First-principles data

At the rev-vdW-DF2 level, the reaction Rh(MeCp)(chd)* + O* → Rh(MeCp)* + cyclo[CH(O)CH2CH2CHCHCH]* on Rh(111) precovered with 7.6 O per nm² (1.57 nm² cell, chd: 1,3-cyclohexadiene) (remark: this method missed its lab check on clean surfaces' barriers; includes a transfer of charge that depends on the cell, and is probably overstated; the layer has a lower arrangement that the search missed; the layer rearranges into a higher form than its reference, and a lower one may exist; the search may have missed a lower arrangement of the layer; the path may rise further; only an estimate, as no saddle converged) shows an activation barrier from the separately adsorbed reactants of 1.37 eV.